gas-phase reaction e + CaBr → Ca⁺ + Br + 2e by r2SCAN-D4//ωB97X-D3(BJ) (remark: not checked against measurements) => thermodynamic threshold energy at 0 K 9.81 eV
gas-phase dissociative ionization e⁻ + BCl2(NMe2) → BCl2 + NMe2⁺ + 2 e⁻ by ωB97M-V//ωB97X-D3(BJ) (remark: not checked against measurements; a ground state's spin is unsure; the ion is taken intact, though it has a lower isomer) => thermodynamic threshold energy at 0 K 14.24 eV
gas-phase ion-pair dissociation e⁻ + TaCl5(NH3) → TaCl4(NH3)⁺ + Cl⁻ + e⁻ by ωB97M-V//ωB97X-D3(BJ) (remark: not checked against measurements) => thermodynamic threshold energy at 0 K 6.87 eV
gas-phase DEA reaction AsO2Cl + e⁻ → AsO2 + Cl⁻ by r2SCAN-D4//ωB97X-D3(BJ) (remark: not checked against measurements) => thermodynamic threshold energy at 0 K -1.00 eV